- gas-phase unimolecular decomposition of the SiCl(NCO) cation to Si(NCO) + Cl⁺: ωB97M-V//ωB97X-D3(BJ) (remark: not checked against measurements) ΔE_diss(0 K) 8.15 eV
- w-GaN:Lu with Lu at 8.33% of cation sites, (0001) film at +3% biaxial strain, one quasi-random Ga44Lu4N48 cell, uniform polarization reversal through the layered hexagonal structure: r2SCAN+rVV10 (remark: not checked against measurements) barrier height for polarization switching 373.6 meV per formula unit, relative energy of the reversed state (initial state = 0, dopants not redistributed) 0.1 meV per formula unit, Ps = ΔP/2 along the c axis 116.8 μC cm⁻²
- the reaction SiBr* + H* → HBr* + Si* on Si-terminated C54-TiSi2(111): RPBE//rev-vdW-DF2 (remark: only an estimate, as no saddle converged) Ea relative to separately adsorbed reactants 1.51 eV
- adsorbed platinum cluster of 3 atoms on clean α-Al₂O₃(0001), unreacted with the surface: DFT-PBEsol (remark: the same calculation in r2SCAN+rVV10 missed its lab check; the flat form isn't level) energy of the heaped or upright form less the flat-lying form 0.29 eV
- amorphous InGaZnO₄ generated with a cooling rate of 3 K/ps, O atom (neighbours Ga at 1.85 Å (which has 5 O), Zn at 2.08 Å (4 O), In at 2.16 Å (6 O), In at 2.19 Å (6 O)), defect-free, quenched sample 4, 1 eV broadening, energy scale calibrated to ZnO's measured peak: r2SCAN with a full core hole (remark: such values missed their lab check; a learned potential made the glass) O K-edge onset energy (σ = 0.25 Mb) 532.63 eV, O K-edge XAS intensity-weighted average energy (IWAE, 528–548 eV) 538.62 eV, X-ray absorption peak energy Ep (O K edge, 1st of 3 peaks) 535.1 eV, photon energy of O K-edge absorption peak 2 of 3 539.9 eV, photon energy at the 3rd of 3 O K-edge absorption maxima 543.7 eV
- the gas-phase dissociative electron attachment e⁻ + SbH → Sb + H⁻: CCSD(T)//ωB97X-D3(BJ) (remark: not checked against measurements) thermochemical reaction threshold ΔE(0 K) 1.69 eV
- CHOH adsorbed on Mo(110) already carrying 10.7 F adatoms per square nanometre, 1.12 nm² cell: RPBE//rev-vdW-DF2 (remark: the same calculation in rev-vdW-DF2 missed its lab check on clean surfaces; the layer rearranges into a higher form than its reference, and a lower one may exist; an adsorbed state may be short-lived; the layer has a lower arrangement that the search missed) ΔE_ads relative to the clean surface (positive = weaker adsorption) 0.14 eV
- aqueous ionization of [Ag(C₃H₄N₂)(H₂O)₂]⁺ to [Ag(C₃H₄N₂)(OH)] and H⁺ accompanied by H₂O loss, ligand, in any protonation state: pyrazole: PBE0-D3(BJ)/SMD//B3LYP-D4 with 12 explicit outer waters (remark: the same calculation in ωB97M-V/SMD missed its lab check; the method's mean absolute error on like measurements is 2.2 log units) pK_a at 25 °C 7.3